First-principles data

| formula | symmetry | system | theory | remark | result |
|---|---|---|---|---|---|
| Nb2MoW5 | Immm | - | DFT-HSE06 | - | calculated band gap 0.0 eV |
| CuCd2AlS4 | I-4 | - | PET-MAD-S 1.6 (machine-learned potential) | - | bulk modulus B_0 70 GPa |
| (11-20)-oriented Sn₂AgSb surface | R-3m | 4.2 Å film | DFT (LDA) | - | vacuum work function 4.8 eV |
| (100)-oriented AlAg₂Au₅ surface | Pbam | 14.0 Å film | DFT-HSE06 | - | vacuum work function 4.5 eV |
| Mg₉Si₅ | P6₃/m | Cd substitutional on Mg (4-fold site), 1 in 18 | DFT-r2SCAN | - | DOS near E_F (about ±0.4 eV) 0.068 states/eV per atom |
| Ti₂WC₂Si | P3m1 | Zr substitutional on Ti (site 3 of 4), 1 in 16 | r²SCAN+rVV10 | doubtful: the cells may differ in a second way, such as a distortion that only some of them made, so their differences needn't come from the stated change | DOS near E_F (about ±0.4 eV) 0.359 states/eV per atom |
| YMoN3 | P21/m | (110) surface, 8.9 Å film | DFT-HSE06 | - | ⟨d_NN⟩ 1.915 Å; extent of the slab's atomic coordinates along the surface normal 7.655 Å; min. internuclear distance 1.718 Å |
| ordered GaSe₀.₇₅S₀.₂₅ | P-6m2 | neutral Ga on the Se site (site 3 of 3), 48-atom cell | SCAN+rVV10 | doubtful: the moment doesn't fit the electron count, so bands are partly filled on this k-mesh | cell spin magnetic moment 0.754 Bohr magnetons; highest spin moment of any atom 0.127 Bohr magnetons |
| Sc2CF2 | R-3m | sheet, 1 layer | r²SCAN+D3(BJ) | - | formation energy -2.7 eV/atom |
| In₃Hg₂Ag₃Te₂Se₆ | P1 | - | DFT-HSE06 | - | volume per atom 30 Å^3/atom |
| Fe3PtNi2 | Pmma | (100) surface, 5.5 Å film | BEEF-vdW | doubtful: it includes the strain energy of another functional's geometry | γ_surf 2.2 J m-2 |
| Co₂CsP₂ | I4/mmm | - | MGGAC | - | calculated band gap 0.0 eV |
| BiCd₂AsO₆ | Cmc2₁ | neutral H interstitial, 40-atom cell, from the pure elements | r²SCAN+SOC | doubtful: it includes the strain energy of another functional's geometry | energy of formation 1.2 eV |
| (0001)-oriented Sn₃Cu₂ surface | P6₃/mmc | 12.6 Å film | DFT-PBEsol | - | vacuum work function 4.2 eV |
| (001)-oriented Ni₃Ti₂ surface | Cmcm | 8.5 Å film | DFT (LDA) | - | DOS near E_F (about ±0.2 eV) 0.834 states/eV per atom |
| (101)-oriented RuNb₈ surface | I4/mmm | 6.1 Å film | DFT-r2SCAN | - | DOS near E_F (about ±0.2 eV) 1.070 states/eV per atom |
| InCa₄Sb | P4/mmm | - | PET-MAD-S 1.6 (machine-learned potential) | - | elastic stiffness constant C44 16.73 GPa; ν (Hill average) 0.261; longitudinal sound speed in the polycrystalline material 4.281 km s⁻¹; v_t (polycrystal) 2.434 km s⁻¹; Debye temperature from elastic constants 244.6 K |
| (110)-oriented PbKF₂Br surface | Cmcm | 10.8 Å film | DFT-PBEsol | - | electron affinity (EA) 1.4 eV |
| CuAsO₂ | P-1 | - | MS1 | doubtful: it includes the strain energy of another functional's geometry | formation energy -0.8 eV/atom |
| Cu₄Au | I4/mmm | - | DFT (LDA) | - | DOS near E_F (about ±0.2 eV) 0.300 states/eV per atom |
| InNa₃P₂O₈ | C2/m | Si substitutional on P, 1 in 8 | evGW0@r²SCAN | - | calculated ε(lowest unoccupied) − ε(highest occupied) 3.317 eV |
| AcBeGeH | P3m1 | neutral H vacancy defect, 36-atom cell, from the pure elements | DFT-PBEsol | - | energy of formation 1.1 eV |
| In₂Ca₅ | C2/c | neutral Ca vacancy defect (13-fold site), 28-atom cell, In-rich | DFT-r2SCAN | - | energy of formation 1.2 eV |
| AlMoV₄ | P4/mmm | Tl substitutional on Al, 1 in 4 | DFT-r2SCAN | - | lattice parameter a 3.094 Å; lattice parameter c 8.927 Å; average distance from the dopant site to its 14 nearest neighbors 2.882 Å; ΔV/V (per-atom volumes) 2.251 % |